Simulation summary

hexagonal intermetallic Mg4IrPdIn2 (space group P-6m2) by HSE06 -> calculated Eg 0.00 eV
tetragonal MgB2S4 (space group I4/m) by TASK -> calculated Eg 3.06 eV
UNi4Al (space group F-43m), +1% biaxial strain in the (001) plane by r2SCAN (remark: without LO-TO splitting) -> highest-frequency Γ mode without LO–TO splitting 371 1/cm
Ni2Ag6In (space group Immm) by MACE-MPA-0 (machine-learned potential) -> isotropic shear modulus μ (Hill approximation) 29.33 GPa, Young's modulus E in the Hill approximation 79.46 GPa, VRH Poisson's ratio 0.355, longitudinal sound velocity vl (polycrystalline) 3.667 km s⁻¹, polycrystalline transverse sound velocity 1.740 km s⁻¹, elastic Debye temperature θD 227.8 K
rhombohedral intermetallic MoW6Al (space group R-3m) by r2SCAN -> average volume per atom 15.7 Å3/atom
hexagonal titanium diselenide (space group P63mc), P = 3 GPa by r²SCAN+D3(BJ) -> lattice constant a 3.489 Å, lattice parameter c 11.77 Å, ρ_calc 5.506 g/cm^3, average nearest-neighbor distance 2.526 Å, min. Se–1NN distance 2.523 Å, distance from Se to its farthest first-shell neighbor 2.532 Å; vs experimental value: TiSe2 (hexagonal, P-3m1) at ambient pressure: density 5.26 g/cm³
tetragonal Ba2ZrS2Te2 (space group I4/mmm), +3% [001] uniaxial strain by r2SCAN -> average volume per atom 32.7 Å3/atom
antiperovskite Sc3InN (space group Pm-3m), +1.5% [001] uniaxial strain by r2SCAN (remark: doubtful: two programs disagree under PBEsol) -> k at 589 nm 2.310
trigonal intermetallic Fe7GaAl4 (space group P-3m1) by HLE17 -> density of states N(E) averaged over approximately EF ± 0.4 eV 0.586 states/eV per atom, electron spin polarization in an energy window around EF -50.87 %, maximum site-projected spin moment 2.611 Bohr magnetons
hexagonal ZrSiC2 (space group P63mc) by PET-OMat-S (machine-learned potential) -> ΔHf 0.03 eV per atom
Sr4MgZnSb4 (space group Cm), -0.75% biaxial strain in the (001) plane by GW (G0W0@PBEsol) -> calculated Eg 1.25 eV
rhombohedral intermetallic Ta2W3Mo2 (space group R-3m) by r2SCAN -> C33 384.2 GPa, C44 138.8 GPa, VRH Poisson's ratio 0.309, longitudinal sound velocity vl (polycrystalline) 5.196 km s⁻¹, polycrystalline transverse sound velocity 2.730 km s⁻¹, elastic Debye temperature θD 358.5 K